1. NiTaO4 (space group I41md): r2SCAN+U cell volume per atom 10.7 Å3/atom
2. Rh7IrAl8 (space group P4/mmm): the RPA on formation and cohesion (on r2SCAN's orbitals) formation energy in the random phase approximation -1.09 eV atom⁻¹, cohesive energy E_coh from ACFDT-RPA 5.63 eV atom⁻¹
3. ZnGeSiO5 (space group P2/c): r2SCAN+rVV10 cell volume per atom 14.7 Å3/atom
4. CsGe (space group I41/acd): HSEsol computed minimum direct band gap 1.40 eV, computed band gap including spin-orbit coupling 1.40 eV, ρ_calc 4.58 g/cm³, formation energy ΔE_cp relative to the most competing phases 12 meV/atom [measured: CsGe (cubic, P-43n): density 4.28 g/cm³]
5. (011)-oriented Pt3Ga2As surface (space group Pnma): r2SCAN surface formation energy 1.14 J/m2
6. La2ZnO4 (space group P21/c), no spin: r2SCAN+rVV10 cell volume per atom 15.1 Å3/atom
7. W5O12 (space group P213): HSE06 heat of formation -1.89 eV atom⁻¹
8. Ba3Sn3Bi4 (space group C2/m): r2SCAN cell volume per atom 37.9 Å3/atom
9. CuMg2InSe4 (space group Cm): HSE06 computed minimum direct band gap 1.03 eV, computed band gap including spin-orbit coupling 1.01 eV
10. HgZnSe2 (space group R3m): r2SCAN+rVV10 shear modulus μ 19 GPa, modulus of elasticity in tension 51 GPa
11. SnNb2Se4 (space group P-3m1): r2SCAN+rVV10 (remark: the magnetic order is undecided) net magnetization 0.04 μ_B/atom
12. magnesium oxide (space group P42/mnm): r2SCAN ρ_calc 2.71 g/cm³, atomisation energy per atom 5.11 eV atom⁻¹ [measured: MgO (Fm-3m): cohesive energy 5.39 eV per atom; MgO (periclase, Fm-3m): density 3.58 g/cm³ (298 K)]